{"formula": "Hf6O", "sg": "R-3", "case": "Zr substituting for Hf, 1 in 24", "xc": "r²SCAN", "DOS near E_F (about ±0.4 eV) [states/eV per atom]": 0.508}
{"formula": "Ti2Ru2NiAl", "sg": "P3m1", "case": "Ni_Al (q = 0), calculated in a cell of 36 atoms", "xc": "PBEsol", "DOS near E_F (about ±0.4 eV) [states/eV per atom]": 0.665}
{"formula": "Mg14YSn", "sg": "P-6m2", "case": "Y_Mg (q = 0) (next to 10 Mg and 2 Y), calculated in a cell of 32 atoms", "xc": "HSE06", "DOS near E_F (about ±0.4 eV) [states/eV per atom]": 0.458}
{"formula": "WTiSn2S8", "sg": "C2/m", "case": "H_i (q = 0), calculated in a cell of 24 atoms", "xc": "HSE12s", "DOS near E_F (about ±0.4 eV) [states/eV per atom]": 0.271}
{"formula": "MoP2", "sg": "Cmc21", "case": "As_P (5-fold site), x_As = 6.25%", "xc": "r²SCAN+SOC", "DOS near E_F (about ±0.4 eV) [states/eV per atom]": 0.168}
{"formula": "Ti5Te4", "sg": "I4/m", "xc": "HSE06", "DOS near E_F (about ±0.4 eV) [states/eV per atom]": 0.613}
{"formula": "MgSn3", "sg": "I4/mmm", "xc": "LDA", "DOS near E_F (about ±0.4 eV) [states/eV per atom]": 0.482}
{"formula": "cubic V3Si", "xc": "SCAN+rVV10", "DOS near E_F (about ±0.4 eV) [states/eV per atom]": 1.180}
{"formula": "K2IrBr6", "sg": "C2/m", "case": "Br_Ir (q = 0), calculated in a cell of 36 atoms", "xc": "PBEsol", "DOS near E_F (about ±0.4 eV) [states/eV per atom]": 0.511, "spin polarization around the Fermi energy [%]": -1.61, "largest atomic spin magnetic moment [Bohr magnetons]": 0.054}
{"formula": "HfTi5Ga6", "sg": "Immm", "xc": "r²SCAN", "DOS near E_F (about ±0.4 eV) [states/eV per atom]": 0.644}
{"formula": "HfNi2Si2", "sg": "I4/mmm", "case": "Al substituting for Ni, 1 in 10", "xc": "PBEsol", "DOS near E_F (about ±0.4 eV) [states/eV per atom]": 0.438}
{"formula": "SnSi5CGe5", "sg": "Pmm2", "case": "Vac_Si (q = 0) (site 1 of 5), calculated in a cell of 48 atoms", "xc": "r²SCAN+SOC", "DOS near E_F (about ±0.4 eV) [states/eV per atom]": 0.191}
{"formula": "Pd3Ag2Sn", "sg": "P2/m", "case": "In_Pd (next to 6 Ag, 4 Pd and 2 Sn), substituted fraction x = 1/12", "xc": "vdW-DF2", "DOS near E_F (about ±0.4 eV) [states/eV per atom]": 0.367}
{"formula": "PdAg5Sn2", "sg": "P3m1", "case": "Li substituting for Ag (site 3 of 5), 20% Li", "xc": "LDA", "DOS near E_F (about ±0.4 eV) [states/eV per atom]": 0.320}
{"formula": "HfSi2", "sg": "C2/c", "case": "Zn substituting for Si (next to 6 Hf and 2 Si), 1 in 20", "xc": "r²SCAN", "DOS near E_F (about ±0.4 eV) [states/eV per atom]": 0.196}
{"formula": "Ru7CuAl6", "sg": "P4/mmm", "case": "Ge_Al (site 2 of 3), x_Ge = 8.33%", "xc": "HSE06", "DOS near E_F (about ±0.4 eV) [states/eV per atom]": 0.658}
{"formula": "ScGeSe", "sg": "P4/nmm", "case": "Vac_Se (q = 0), calculated in a cell of 24 atoms", "xc": "HSE06", "DOS near E_F (about ±0.4 eV) [states/eV per atom]": 0.226}
{"formula": "Sr2TiTaO6", "sg": "Fm-3m", "case": "Rb_Sr, substituted fraction x = 1/8", "xc": "r²SCAN+SOC", "DOS near E_F (about ±0.4 eV) [states/eV per atom]": 0.190}
{"formula": "Y3CoAl3Si2", "sg": "P31m", "xc": "r²SCAN", "DOS near E_F (about ±0.4 eV) [states/eV per atom]": 0.317}
{"formula": "LuLi5", "sg": "C2/m", "xc": "HSE06", "DOS near E_F (about ±0.4 eV) [states/eV per atom]": 0.525}
{"formula": "A15 V3Pd", "sg": "Pm-3n", "case": "Ca_V, x_Ca = 4.17%", "xc": "HSE06", "DOS near E_F (about ±0.4 eV) [states/eV per atom]": 0.784}
{"formula": "BaRhAl6", "sg": "P4/mmm", "case": "Vac_Al (q = 0) (next to 3 Al and 2 Rh), calculated in a cell of 32 atoms", "xc": "r²SCAN", "DOS near E_F (about ±0.4 eV) [states/eV per atom]": 0.406}
{"formula": "L12 NbRu3", "sg": "Pm-3m", "case": "Au substituting for Ru, 1 in 24", "xc": "optB86b-vdW", "DOS near E_F (about ±0.4 eV) [states/eV per atom]": 1.050}
{"formula": "Ta2Nb3Ru5", "sg": "P2/m", "case": "Pb_Ta, substituted fraction x = 1/6", "xc": "HSE06", "remark": "doubtful: the cell isn't fully relaxed", "DOS near E_F (about ±0.4 eV) [states/eV per atom]": 0.394}
{"formula": "In2Se", "sg": "C2/m", "xc": "OFR2", "DOS near E_F (about ±0.4 eV) [states/eV per atom]": 0.188}
{"formula": "HfTiMoCo", "sg": "F-43m", "xc": "HISS", "DOS near E_F (about ±0.4 eV) [states/eV per atom]": 0.428}
{"formula": "TiPdIn", "sg": "P63/mmc", "case": "neutral Pd-on-Ti antisite, 36-atom cell", "xc": "PBEsol", "DOS near E_F (about ±0.4 eV) [states/eV per atom]": 0.678}
{"formula": "Zr3Ge2", "sg": "P4/mbm", "case": "Vac_Zr (q = 0) (6-fold site), calculated in a cell of 30 atoms", "xc": "HSE06", "DOS near E_F (about ±0.4 eV) [states/eV per atom]": 0.568}
{"formula": "RhCoCuAl3", "sg": "C2", "xc": "PBEsol", "DOS near E_F (about ±0.4 eV) [states/eV per atom]": 0.463}
{"formula": "Ba2Zn7Al", "sg": "P-4m2", "xc": "WC", "DOS near E_F (about ±0.4 eV) [states/eV per atom]": 0.617}
{"formula": "RuAuZn2", "sg": "P4/mmm", "xc": "r²SCAN+SOC", "DOS near E_F (about ±0.4 eV) [states/eV per atom]": 0.386}
{"formula": "Pd8AuZn2", "sg": "C2/m", "xc": "PBEsol", "DOS near E_F (about ±0.4 eV) [states/eV per atom]": 0.844, "Hill shear modulus [GPa]": 54.88, "isotropic Young's modulus in the Voigt–Reuss–Hill (VRH) scheme [GPa]": 149.9, "ν_H": 0.366, "longitudinal wave velocity of the polycrystalline aggregate [km s⁻¹]": 4.598, "isotropic aggregate V_S [km s⁻¹]": 2.114}